First-principles data

LAK on r2SCAN geometries gives an H atom (neighbours Ga at 1.79 Å (which has 5 O), In at 1.97 Å (5 O); nearest O at 2.45 and 2.56 Å) at an O vacancy holding one H (charge 0; as H on metal; the missing O was bonded to 2 In and 1 Ga; nearest metals In at 2.0 Å, Zn at 2.2 Å, Zn at 2.6 Å, Zn at 2.7 Å and Ga at 2.9 Å) in InGaZnO4 (amorphous, quench rate = 270 K/ps) (remark: a learned potential made the glass; it may ionize in a larger cell) an integrated s spin density within the atom's PAW sphere of 0.007 electrons.

DFT-PBEsol gives a cluster of 6 Mo atoms on α-cristobalite SiO2(101) with 4.9 surface Cl per nm² (lowest-energy isomer identified, without surface reaction) (remark: the same calculation in r2SCAN+rVV10 missed its lab check; rests on an intact structure that is metastable against reacting with the surface) an energy gain per atom on clustering of isolated adatoms (positive if clustering is favourable) of 3.90 eV, an adatom detachment energy (one atom, final state an isolated adatom) of 5.48 eV, an E_form per atom (vs. bulk metal) of 3.12 eV, an average binding energy per atom of the supported cluster, free-atom reference (positive = bound) of 4.00 eV, an E_frag (4 + 2 atoms, fragments adsorbed) of 4.84 eV and an E_frag (3 + 3 atoms, fragments adsorbed) of 7.62 eV.